[DFT (r2SCAN)] InAu8 (space group C2/m), neutral Au monovacancy (V(Au)) (site 2 of 3), 27-atom supercell: density of states within about 0.4 eV of the Fermi energy = 0.291 states/eV per atom
[rev-vdW-DF2] Mo2V9 (space group C2/m): density of states within about 0.4 eV of the Fermi energy = 1.351 states/eV per atom
[DFT (r2SCAN)] Pt3Mo7W2 (space group Pm), neutral Mo monovacancy (V(Mo)) (site 3 of 4), 24-atom supercell: density of states within about 0.4 eV of the Fermi energy = 0.816 states/eV per atom
[DFT (r2SCAN)] Nb3AsSe3 (space group P6_3/m): density of states within about 0.4 eV of the Fermi energy = 0.435 states/eV per atom